Calculated properties

Compound; Symmetry; Case; Method; Remark; RPBE energy of H2S fragments coadsorbed on neighboring sites [eV]
Ni6Si2B; P-62m, #189; (11-21)-oriented surface; RPBE; on the NiB side of (11−21), S next to Ni, H to B and Ni; -1.44